compound & system & functional & remark & minimum E_seg with respect to an equivalent bulk NiSi site (negative if bound) [eV] \\
\hline
C-for-Si substitution at the (101) twin boundary of MnP-structure NiSi & solute coverage 0.99 atoms/nm² & r²SCAN & not checked against measurements; a lower structure may exist & -0.46 \\